Calculated properties

Compound; Space group; Theory; Result
CoCuSrF6; No. 5; r²SCAN+U; energy separation to the next valence band of the same spin 0.19 eV
PtNpSb; No. 216; r2SCAN meta-GGA; energy separation to the next valence band of the same spin 0.00 eV
cesium silver iron chloride double perovskite; -; r²SCAN+U+rVV10; energy separation to the next valence band of the same spin 0.59 eV
GdDyO4H2; No. 6; r2SCAN meta-GGA; energy separation to the next valence band of the same spin 0.31 eV
Na3Ba2UO6; C2/m; r²SCAN+U; "energy separation to the next valence band of the same spin 1.35 eV; magnitude of the VBM offset between spin channels 1.33 eV"
NaUI4Cl2; C2; r²SCAN+U; energy separation to the next valence band of the same spin 0.01 eV
Ag3PuBr7; Cm; r²SCAN+rVV10; energy separation to the next valence band of the same spin 0.01 eV
ErGdO2Se; No. 156; r2SCAN meta-GGA; energy separation to the next valence band of the same spin 0.00 eV